{"compound": "Si–Br bond-breaking reaction of Si(SiH3)3–Br, a cluster model for Si following halogen-based etching, with HF2⁻(aq)", "system": "1 further explicit water, etchant at 1 mol/L, associative path", "method": "LC-ωPBE-D3(BJ)/SMD//B3LYP-D4", "remark": "this method missed its lab check; rough, as its top isn't a saddle; with so few waters the barrier may be far off", "activation free energy at 25 °C (largest rise from the reactants or any earlier minimum) [kJ/mol]": 35.3, "log₁₀(k_TST/s⁻¹) per bond (25 °C, [etchant] = 1 M)": 6.6}
{"compound": "aqueous Si-O scission with HF2⁻ as the etching species (Si(OSiH3)F2-OSiH3 cluster for SiO2)", "system": "1 further explicit water, 1 mol/L etchant, associative path other than the lowest one found", "method": "ωB97M-V/SMD//B3LYP-D4", "remark": "this method missed its lab check; with so few waters the barrier may be far off", "activation free energy at 25 °C (largest rise from the reactants or any earlier minimum) [kJ/mol]": 39.2}
{"compound": "reaction Ga(OH)2(H2O)-AsH2 + CH3COOH (aq, Ga-As cleavage, GaAs cluster model)", "system": "3 added explicit waters, c(etchant) = 1 mol/L, via initial addition of the new group to the metal", "method": "PBE0-D3(BJ)/SMD//B3LYP-D4", "remark": "this method missed its lab check; the metal has fewer neighbors than in many solids, so may react far more easily than its film; the metal may hold too few waters; ωB97M-V's barriers on metals are below measured ones", "activation free energy at 25 °C (largest rise from the reactants or any earlier minimum) [kJ/mol]": 64.7, "log₁₀(k_TST/s⁻¹) per bond (25 °C, [etchant] = 1 M)": 1.5}
{"compound": "Ge–Si bond cleavage in GeH2F-SiH3 (a cluster model of SiGe) by F⁻ in aqueous solution", "system": "with 3 extra explicit water molecules and 1 M etchant, via an associative route other than the lowest route identified", "method": "ωB97M-V/SMD//B3LYP-D4", "remark": "this method missed its lab check; rough, as a constrained structure stands in for a saddle; ωB97M-V's barriers for Ge and SiGe are far above those from measured etch rates", "activation free energy at 25 °C (largest rise from the reactants or any earlier minimum) [kJ/mol]": 145.0}
{"compound": "the aqueous cleavage of the Si-Si bond of Si(OH)3-SiH2BH3⁻ (a cluster model of boron-doped silicon) by water", "system": "3 further explicit waters, in pure water, an alternative to the lowest path found, direct path with no adduct", "method": "PBE0-D3(BJ)/SMD//B3LYP-D4", "remark": "this method missed its lab check", "activation free energy at 25 °C (largest rise from the reactants or any earlier minimum) [kJ/mol]": 156.7}
{"compound": "the aqueous cleavage of the W-O bond of WO2(OH)-OWO2OH (a cluster model of WO3) by acetic acid", "system": "3 further explicit waters, etchant at 1 mol/L, an alternative to the lowest path found, a path on which the metal first binds the new group", "method": "ωB97M-V/C-PCM//B3LYP-D4", "remark": "this method missed its lab check; the metal has fewer neighbors than in many solids, so may react far more easily than its film; the metal may hold too few waters; ωB97M-V's barriers on metals are below measured ones; forms with a further bridge, which can be much lower, were left out", "activation free energy at 25 °C (largest rise from the reactants or any earlier minimum) [kJ/mol]": 45.4}
{"compound": "aqueous cleavage of the Si-Si bond of SiF3-SiH2CH3 (a cluster model of carbon-doped silicon) by HF", "system": "3 additional explicit water molecules, 1 M etchant, associative mechanism", "method": "ωB97M-V/SMD//B3LYP-D4", "remark": "this method missed its lab check", "activation free energy at 25 °C (largest rise from the reactants or any earlier minimum) [kJ/mol]": 127.7, "log₁₀(k_TST/s⁻¹) per bond (25 °C, [etchant] = 1 M)": -9.6, "log_10 of the second-order transition-state theory rate constant per bond in M⁻¹ s⁻¹ (25 °C, dilute limit)": -9.6}
{"compound": "the aqueous oxidation of the Si-Si bond of SiHF2-SiH3 (a cluster model of silicon) by H2O2 with NH3", "system": "3 further explicit waters, etchant at 1 mol/L, its parts already together, an alternative to the lowest path found, multistep oxidation", "method": "PBE0-D3(BJ)/SMD//B3LYP-D4", "remark": "this method missed its lab check", "activation free energy at 25 °C (largest rise from the reactants or any earlier minimum) [kJ/mol]": 31.2}
{"compound": "the aqueous cleavage of the Si-C bond of Si(OH)3-CH3 (a cluster model of a low-k organosilicate) by HF2⁻", "system": "2 further explicit waters, etchant at 1 mol/L, an alternative to the lowest path found, direct path with no adduct", "method": "ωB97M-V/C-PCM//B3LYP-D4", "remark": "this method missed its lab check", "activation free energy at 25 °C (largest rise from the reactants or any earlier minimum) [kJ/mol]": 169.0}
{"compound": "the aqueous cleavage of the Si-O bond of Si(C(CH3)3)(OH)2-OSiH3 (a cluster model of a low-k film or a silane's monolayer) by acid hydrolysis with H3O⁺", "system": "3 further explicit waters, etchant at 1 mol/L, associative path", "method": "PBE0-D3(BJ)/SMD//B3LYP-D4", "remark": "this method missed its lab check; probably too high, as the hydronium must stay beside the bond", "activation free energy at 25 °C (largest rise from the reactants or any earlier minimum) [kJ/mol]": 105.2, "log₁₀(k_TST/s⁻¹) per bond (25 °C, [etchant] = 1 M)": -5.6}
{"compound": "the aqueous cleavage of the Si-N bond of SiF3-NHSi(CH3)3 (a cluster model of SiCN) by H3PO4", "system": "3 further explicit waters, etchant at 1 mol/L, an alternative to the lowest path found, associative path", "method": "r2SCAN-D4/SMD//B3LYP-D4", "remark": "this method missed its lab check; rough, as a constrained structure stands in for a saddle; ωB97M-V's Si-N barriers are far below those from measured etch rates", "activation free energy at 25 °C (largest rise from the reactants or any earlier minimum) [kJ/mol]": 62.1}
{"compound": "H3PO4-assisted aqueous reaction Si(OH)3-OSi(NH2)3 + H2O (Si–O cleavage, Si oxynitride cluster model)", "system": "with 3 extra explicit water molecules and 1 M etchant, via an associative route other than the lowest route identified", "method": "PBE0-D3(BJ)/SMD//B3LYP-D4", "remark": "this method missed its lab check", "activation free energy at 25 °C (largest rise from the reactants or any earlier minimum) [kJ/mol]": 84.1}
{"compound": "the aqueous cleavage of the Si-N bond of Si(OH)3-NHSi(OH)3 (a cluster model of silicon nitride) by water", "system": "3 further explicit waters, in pure water, an alternative to the lowest path found, associative path", "method": "ωB97M-V/C-PCM//B3LYP-D4", "remark": "this method missed its lab check; ωB97M-V's Si-N barriers are far below those from measured etch rates", "activation free energy at 25 °C (largest rise from the reactants or any earlier minimum) [kJ/mol]": 79.7}
{"compound": "the aqueous cleavage of the Si-O bond of Si(OH)2F-OSi(OH)3 (a cluster model of SiO2) by acid hydrolysis with H3O⁺", "system": "4 further explicit waters, etchant at 1 mol/L, associative path", "method": "r2SCAN-D4/SMD//B3LYP-D4", "remark": "this method missed its lab check; probably too high, as the hydronium must stay beside the bond", "activation free energy at 25 °C (largest rise from the reactants or any earlier minimum) [kJ/mol]": 60.2, "log₁₀(k_TST/s⁻¹) per bond (25 °C, [etchant] = 1 M)": 2.3}
{"compound": "the aqueous cleavage of the B-O bond of BF2-OSi(OH)3 (a cluster model of borosilicate glass) by two HF", "system": "3 further explicit waters, etchant at 1 mol/L, its parts already together, an alternative to the lowest path found, associative path", "method": "PBE0-D3(BJ)/SMD//B3LYP-D4", "remark": "this method missed its lab check; rough, as a constrained structure stands in for a saddle", "activation free energy at 25 °C (largest rise from the reactants or any earlier minimum) [kJ/mol]": 84.1}
{"compound": "the aqueous oxidation of the Si-Si bond of SiF3-SiH(SiH3)2 (a cluster model of silicon) by HO2⁻", "system": "3 further explicit waters, etchant at 1 mol/L, multistep oxidation", "method": "ωB97M-V/SMD//B3LYP-D4", "remark": "this method missed its lab check; another path, with a much lower barrier, may be taken instead", "activation free energy at 25 °C (largest rise from the reactants or any earlier minimum) [kJ/mol]": 43.9, "log₁₀(k_TST/s⁻¹) per bond (25 °C, [etchant] = 1 M)": 5.1}